Computed values

| Formula | Symmetry | System | Functional | Remark | Result |
|---|---|---|---|---|---|
| Ag4Al5 | I4/mmm, #139 | - | HSE | - | near-Fermi-level density of states (DOS, window half-width ≈ 0.2 eV) 0.301 states/eV per atom |
| RbFeMo2O8 (rubidium iron molybdate) | P-3, #147 | (10-10) facet, 14.8 Å thin film | HSEsol | not the ground state | theoretical E_gap 2.38 eV |
| NiTi2O5 | Cmcm, #63 | neutral vacancy on the oxygen sublattice (next to 2 Ni and 2 Ti), 48-site supercell, all Δμ = 0 relative to the elemental phases | r²SCAN | - | E_f 4.93 eV |
| Sr2ScBiO6 | P21/c, #14 | - | HSE | - | theoretical largest Eg near the Fermi energy 3.689 eV; theoretical E_LUMO − E_HOMO 3.689 eV |
| Sb12Se2Te21 | P1, #1 | distant dopant pair | MACE-MPA-0+D3(BJ) (machine-learned potential) | doubtful: the cell's symmetry or starting geometry may have kept it from a lower structure | pair interaction energy E_int (negative values indicate attraction) -0.100 eV |
| Zr4RuRh | P4/mmm, #123 | - | r2SCAN+rVV10 | - | near-Fermi-level density of states (DOS, window half-width ≈ 0.4 eV) 0.817 states/eV per atom |
| GaAl2BAs4 | R3m, #160 | neutral antisite aluminum on the arsenic sublattice (next to 1 Al and 3 B), 32-site supercell, all Δμ = 0 relative to the elemental phases | LDA | doubtful: it includes the strain energy of another functional's geometry | E_f 1.56 eV |
| Ca2Pt7GaP3 | I-4m2, #119 | neutral vacancy on the platinum sublattice (site 3 of 4), 26-site supercell, all Δμ = 0 relative to the elemental phases | HSE | doubtful: it includes the strain energy of another functional's geometry | E_f 1.50 eV |
| NbW6Mo | Cmmm, #65 | substitutional chromium impurity at the tungsten site (site 2 of 3), 1 out of 24 | PET-OMat-S (machine-learned potential) | - | ΔE_sub 0.41 eV |
| In2GaAlSe6 | C2/c | - | HSEsol | - | theoretical lowest direct bandgap 1.369 eV; mh* (harmonic average over directions) 1.797 mₑ |
| Ti2W3 | R-3m | - | GGA-PBEsol | - | near-Fermi-level density of states (DOS, window half-width ≈ 0.2 eV) 1.123 states/eV per atom |
| Mg2NbIr | F-43m | - | GGA-PBEsol | - | electron effective mass m* 0.18 mₑ |
| Ba2SrIn2As4 | C2/m, #12 | - | PET-OMAD-S (machine-learned potential) | - | shear modulus (VRH average) 20.01 GPa; aggregate Young's modulus Y (VRH) 51.01 GPa; ν_VRH 0.275; speed of sound (longitudinal, polycrystalline) 3.384 km s⁻¹; transverse sound velocity vt of the polycrystalline aggregate 1.886 km s⁻¹; Debye temperature (elastic) 202.9 K |
| YIrPtSi2 | P4/nmm, #129 | neutral vacancy on the silicon sublattice (4-fold site), 40-site supercell, all Δμ = 0 relative to the elemental phases | HSE | doubtful: it includes the strain energy of another functional's geometry | E_f 1.56 eV |
| BaPtZn4 | Pmma, #51 | neutral vacancy on the barium sublattice, 24-atom supercell | HSE | - | near-Fermi-level density of states (DOS, window half-width ≈ 0.4 eV) 0.404 states/eV per atom |
| ZrNiSi | Imm2 | (100) surface, 9.8 Å film | MS1 | doubtful: it includes the strain energy of another functional's geometry | specific surface energy 2.28 J/m^2 |
| KNaLaNbO5(100) slab | P4/nmm, #129 | 11.5 Å thin film | HSE | - | specific surface energy 0.78 J/m^2 |
| Ge2Te3 | P-31m, #162 | two-dimensional (2D) nanosheet, thickness of 2 layers | HSE | - | theoretical E_gap 0.00 eV |
| EuIrPt | Imma | - | MACE-MPA-0 (machine-learned potential) | - | formation enthalpy -0.71 eV atom⁻¹ |
| MgSc5CuNi5 | Cm, #8 | - | r2SCAN+rVV10 | doubtful: it includes the strain energy of another functional's geometry | ΔE_mix vs. Immm MgSc5Cu6 and Immm MgSc5Ni6 0.940 meV atom⁻¹ |
| Ba2LiAgHfS5 | P-1, #2 | - | HSE | - | theoretical E_gap 1.61 eV |
| AuSn4Sb3 | Pmn21, #31 | substitutional indium impurity at the tin site (site 1 of 3), 1 out of 16 | GGA-PBEsol | - | ΔE_sub 0.01 eV |
| LaAt3 | Cmcm, #63 | two-dimensional (2D) nanosheet, thickness of 2 layers | r2SCAN+D3(BJ) | - | cleaving energy 0.25 J/m^2 |
| Ta2V3Ni | R-3m, #166 | substitutional niobium impurity at the tantalum site, 1 out of 8 | BEEF-vdW | - | near-Fermi-level density of states (DOS, window half-width ≈ 0.4 eV) 1.147 states/eV per atom |